Computed values

Crystal  Space group  Case  Method  Specific surface energy [J m⁻²]
Al9NiCoRb (21-30) surface  P-6m2, no. 187  spin-unpolarized  r2SCAN  1.29
Ta5W  C2/m  (11-2) surface  r2SCAN+rVV10  3.02
Y2GeO2 (100) surface  I4/mmm, no. 139  -  r2SCAN  0.71
BeNi2 (110) surface  I4/mmm, no. 139  -  r2SCAN  2.64
CuZn2InSe4  I-42m  (102) surface  r2SCAN+rVV10  0.57
Mg2K3Cl7 (101) surface  I4/mmm, no. 139  -  r2SCAN+rVV10  0.32
Sc4SbS3 (10-12) surface  P63/mmc, no. 194  -  r2SCAN  0.89
Co11TiSm (010) surface  Imm2, no. 44  -  r2SCAN  2.25